DFT results

Crystal & Space group & System & Method & Remark & Result & measured \\
\hline
BAs & P6$_{3}$mc & - & HSE06 & - & computed bandgap 1.91 eV & BAs (cubic, F-43m): band gap = 1.81 eV \\
Hf$_{8}$C$_{2}$O & C2/m & - & linear response in r²SCAN & - & dimensionless e-ph coupling constant 0.31 & - \\
zincblende BeO & - & - & a fit to the RPA's screening (on r²SCAN's bands) & - & inverse range of the dielectric screening 1.54 Å⁻¹ & - \\
MnW6O12 & R-3 & - & r²SCANh & - & volume per atom 12.1 Å³ per atom & - \\
RbBaTiTaO$_{6}$ & Cmc2$_{1}$ & - & r2SCAN & - & total (electronic + ionic) dielectric constant 65.4 & - \\
Mg$_{4}$Se$_{3}$S & R$\bar{3}$m & - & r²SCAN+rVV10 & - & elastic shear modulus 50 GPa; Young's modulus 122 GPa & - \\
Cu3Au3Ta2Se8 & R3m & - & HSE06 & - & computed direct band gap 2.43 eV; volumetric mass density 6.01 g/cm³ & - \\
Ir$_{2}$Pt$_{6}$BeSi$_{3}$ & F$\bar{4}$3m & (331) facet & r2SCAN & - & surface formation energy 2.09 J/m^2 & - \\
Bi$_{4}$Rh$_{4}$O$_{13}$ & F$\bar{4}$3m & - & r2SCAN & - & volume per atom 12.5 Å³ per atom & - \\
chalcopyrite-type ZnSiP$_{2}$ & - & temperature: 300, grain: 20, mass of: Zn, mass: 28.0 & Boltzmann equation in r²SCAN, with Zn's mass set to 28 & - & average lattice thermal conductivity at room temperature (BTE, r2SCAN) with the atomic mass of one element changed 49.11 W/(m·K); lattice thermal conductivity along the most conductive direction at room temperature (BTE, r2SCAN, atomic mass of one element changed) 50.16 W/(m·K); lattice thermal conductivity along the least conductive direction at room temperature (BTE, r2SCAN, one element's atomic mass modified) 48.59 W/(m·K); r2SCAN-BTE phonon thermal conductivity anisotropy factor (highest/lowest direction) at room temperature after changing the atomic mass of one element 1.03; r2SCAN BTE isotope-pure κ$_{ph}$ at room temperature, averaged over directions, with one element assigned a different mass 50.76 W/(m·K); r²SCAN BTE mode-averaged phonon linewidth normalized by frequency at room temperature with mass substitution on one element 0.45 % & - \\
La$_{2}$MgO$_{4}$ & Pbam & - & r2SCAN & - & B$_{0}$ 126 GPa & - \\
murdochite-type PbCu$_{6}$O$_{8}$ & - & temperature: 300, grain: 50 & r²SCAN+U & without scattering by spins & r2SCAN+U Boltzmann-transport lattice thermal conductivity κ$_{l}$ along the highest-κ direction at room temperature 15.59 W/(m·K); average κ$_{L}$ at room temperature without isotope scattering (r2SCAN+U, phonon BTE) 15.86 W/(m·K); r2SCAN+U phonon thermal conductivity in the a direction at room temperature from Boltzmann transport theory 15.59 W/(m·K); b-axis lattice thermal conductivity κ$_{l}$ at room temperature from Boltzmann transport theory at the r²SCAN+U level 15.59 W/(m·K); r²SCAN+U Boltzmann transport lattice thermal conductivity κ$_{lat}$ along [001] at room temperature 15.59 W/(m·K) & - \\